{"formula": "the reaction CH3C(CH)OH* → CH3C(CH)O* + H* on Ru(10-15)", "xc": "rev-vdW-DF2", "O-H separation at the saddle point for the dissociating bond [Å]": 1.36, "ν‡ (magnitude of the imaginary frequency, fixed slab) [cm-1]": 1240, "net Bader charge of the adsorbate at the transition state [e]": -0.56, "ZPE(TS) − ZPE(reactant state) [eV]": -0.20}